First-principles data

At the r2SCAN meta-GGA level, YTcN2 (Pnma) shows a crystal density of 7.59 g/cm^3, an E_compound − E_competing phases of -4 meV/atom, an energy of cohesion of 6.05 eV per atom and a N(EF) of 0.16 per eV per atom.
According to r2SCAN meta-GGA, BaRu2P2 (I4/mmm) has an average volume per atom of 19.9 Å³ per atom.
At the RPBE level, the (011) surface of IrN3F3 (P212121) (remark: relaxed again to a b axis 10% longer than its try's) shows an energy of hydrogen adsorption with the revised Perdew–Burke–Ernzerhof (RPBE) functional of -0.74 eV.
According to r2SCAN meta-GGA, a (001)-oriented Cu3Ni5W surface (Pmmn) has a r2SCAN molecular adsorption energy of H2O of -0.52 eV.
Measurements on LaNbO4 (C2/c) find a static permittivity of 19.3 (ceramic, at microwave frequency). According to r2SCAN meta-GGA, monoclinic lanthanum niobate has a static dielectric constant κ of 24.0.
According to r2SCAN meta-GGA, Ba2Zr3Ir7Pt2Al5 (Amm2) has a crystal density of 11.55 g/cm^3, an energy of cohesion of 6.23 eV per atom and a N(EF) of 0.346 per eV per atom.
At the r2SCAN meta-GGA level, Ir7Pd3 (P-6m2) (spin-restricted) shows an average volume per atom of 14.4 Å³ per atom.
At the r2SCAN meta-GGA level, Al3Ca (Pm-3m) shows an average volume per atom of 19.6 Å³ per atom.
At the r2SCANh level, CdSe2 (Pnnm) shows an enthalpy of formation of -0.46 eV per atom.
At the HSE06 hybrid DFT level, Hg4BeSe5 (I-4) shows a calculated VBM–CBM gap of 0.61 eV.
At the r2SCAN+rVV10 level, a (001)-oriented Ba2H2Rh surface (I4/mmm) shows a specific surface energy of 0.30 J/m².
According to r2SCAN meta-GGA, La2O8PbTe (P-1) has an enthalpy of formation of -2.27 eV per atom.